Calculated properties

| compound | space group | functional | result |
|---|---|---|---|
| Rh₆IrCu | P4/mmm | DFT (r2SCAN) | enthalpy of formation 0.02 eV per atom |
| Ca₃Au₂In₉ | Immm | DFT (r2SCAN) | reflectivity at 450 nm 67 %; reflectivity at 550 nm 66 %; reflectivity at 633 nm 65 %; reflectivity at 650 nm 66 % |
| sodium chromate | Cmcm | DFT (r2SCAN) | band gap pressure coefficient -2.8 meV/GPa; computed change in band gap per unit volumetric strain 0.12 eV; computed rate of change of the minimum vertical gap with the natural logarithm of volume 0.12 eV; bulk modulus (K) 43.7 GPa |
| cubic VFeSb | - | DFT (r2SCAN) | electronic DOS at the Fermi energy 0.22 per eV per atom |
| Li₂Sn(OH)₆·2H₂O | P2₁/c | r²SCAN shifted to the HSE06 gap | real part of the refractive index for E ∥ b at 589 nm 1.56; n (λ = 589 nm, E at 29° to a) 1.56; refractive index at 47° from [001] at a wavelength of 589 nm 1.57 |
| Ti₅Sb | P6̄2m | DFT (r2SCAN) | ħω_p 2.60 eV; rms electron group velocity at EF 2.11 ×10⁵ m/s; resistivity–mean free path product (ρλ) 17.6 ×10⁻¹⁶ Ω m²; minimum plasma frequency 2.23 eV; Drude plasma energy (maximum over directions) 3.22 eV; ρ0λ along the best axis 11.1 ×10⁻¹⁶ Ω m² |
| C₁₂H₁₄Cl₄N₄O₂Pt | P1̄ | r²SCAN+rVV10 | single-crystal elastic constant C45 4.6 GPa; single-crystal elastic constant C46 -0.4 GPa; single-crystal elastic constant C56 -6.5 GPa |
| CoPd₂Ag | P4/mmm | DFT (r2SCAN) | number of electrons in occupied 3d states per Co atom 7.5; EF-referenced center of mass of the occupied Co 3d partial DOS -2.99 eV; number of electrons in occupied 4d states per Pd atom 9.4; EF-referenced center of mass of the occupied Pd 4d partial DOS -2.90 eV; number of electrons in occupied 4d states per Ag atom 9.9; EF-referenced center of mass of the occupied Ag 4d partial DOS -4.49 eV |
| Rb₃SrMg₂Cl₉ | P3̄m1 | r²SCAN+SOC | SOC-induced split-off energy of the valence band 0.065 eV; SOC-induced valence-band spin splitting 0.00 meV; linear-in-k valence-band spin-splitting parameter 0.00 eV Å; spin-orbit-induced spin splitting in the conduction band 0.00 meV; conduction-band spin-splitting constant α 0.00 eV Å |
| Ba₃Pd₂Sb₃ | Cmcm | r²SCAN+rVV10 | worst-axis ρ0λ 57.2 ×10⁻¹⁶ Ω m² |
| Ca₃PbTi₄O₁₂ | Pm | DFT (r2SCAN) | energy spacing of the two uppermost valence bands 0.69 eV |
| MgTi₂S₄ | C2/m | DFT (r2SCAN) | mean atoms-in-molecules (AIM) charge on Mg 1.70 e; mean atoms-in-molecules (AIM) charge on Ti 1.70 e; mean atoms-in-molecules (AIM) charge on S -1.28 e |